{"compound": "Na2TlFeO4", "space_group": "P2/m", "system": "Hf substituting for Tl, 1 in 4", "method": "PBEsol+U", "remark": "doubtful: the moment doesn't fit the electron count, so bands are partly filled on this k-mesh", "net spin moment of the cell [μB]": 0.889, "largest spin moment on one atom [μB]": 4.246}
{"compound": "Sr2Ca3LaTe6", "space_group": "#12", "system": "K_{Sr} defect, 1 out of 6", "method": "DFT (PBEsol)", "density of states within about 0.4 eV of the Fermi level [states/eV per atom]": 0.210}
{"compound": "Cu2Ag4Au2Al", "space_group": "#8", "method": "r²SCAN+D3(BJ)-ATM+SOC", "density of states within about 0.4 eV of the Fermi level [states/eV per atom]": 0.283}
{"compound": "Pb6Sn6S8TeSe3", "space_group": "Cm", "method": "PET-OMAD-S (machine-learned potential)", "bulk modulus [GPa]": 52}
{"compound": "Ag3Cu3P2S8", "space_group": "#1", "system": "Hg_{Cu} defect (site 2 of 3), 1 out of 6", "method": "HSE06 hybrid DFT", "substitution energy [eV]": 1.9}
{"compound": "LiRuO3", "space_group": "Pnma", "method": "PBEsol+DMFT", "largest lasting moment of a d shell in the paramagnet [μB]": 0.921, "largest instantaneous moment of a d shell [μB]": 1.885, "mass enhancement of the quasiparticles": 2.071}
{"compound": "TiCu2", "space_group": "#63", "system": "(010) facet, 4.5-Å-thick slab", "method": "DFT (PBEsol)", "mean distance to the nearest neighbour [Å]": 2.479, "distance between the film's outermost nuclei [Å]": 2.335, "shortest distance between two atoms [Å]": 2.451}
{"compound": "Y3N2", "space_group": "R-3m", "system": "neutral C interstitial, 35-atom cell", "method": "HSE12s", "density of states within about 0.4 eV of the Fermi level [states/eV per atom]": 0.425}
{"compound": "Y2Pd2In", "system": "(100)-oriented film, about 8 Å thick, with germanium in place of the outermost palladium", "method": "DFT (PBEsol)", "mean distance to the nearest neighbour [Å]": 2.839, "height between the outermost atoms [Å]": 6.179, "distance from a replaced site to the nearest atom of the rest of the film [Å]": 2.754}
{"compound": "Rh5Co8Ni3", "space_group": "#156", "system": "Pt_{Co} defect (site 1 of 8), doped with 4.17% platinum", "method": "BEEF-vdW", "density of states within about 0.4 eV of the Fermi level [states/eV per atom]": 1.157, "spin polarisation near the Fermi level [%]": -34.56, "net spin moment of the cell [μB]": 50.47, "largest spin moment on one atom [μB]": 1.820}
{"compound": "TiNbCo6", "space_group": "#187", "system": "W_{Nb} defect, 1 out of 6", "method": "r2SCAN meta-GGA", "density of states within about 0.4 eV of the Fermi level [states/eV per atom]": 1.017}
{"compound": "In8NAs7", "space_group": "#146", "method": "PET-OMat-S (machine-learned potential)", "elastic constant C44 [GPa]": 24.06, "highest zone-centre vibration of the computed cell [cm⁻¹]": 417.5, "Poisson's ratio (Hill average)": 0.292, "Vickers hardness (empirical estimate) [GPa]": 3.636, "longitudinal speed of sound in a polycrystal [km/s]": 3.692, "transverse speed of sound in a polycrystal [km/s]": 2.000}